Simulation summary

- ScMn2Co4Ga (P4/mmm), (100) surface plane: r²SCAN surface energy 1.85 J/m²
- double perovskite Tl2NiMnO6, (112) surface plane: r²SCAN surface energy 1.13 J/m²
- Cu5Si3 (P63/mcm), (20-21) surface plane: r²SCAN surface energy 0.41 J/m²
- scheelite-type SrCrO4, (123) surface plane, without spin polarization: r²SCAN surface energy 0.47 J/m²